HSE06@PBE predicts that MgGeP2 (space group I-42d) has a calculated direct band gap of 2.148 eV. Experimentally, MgGeP2 (sphalerite, F-43m) has a band gap of 2.0 eV.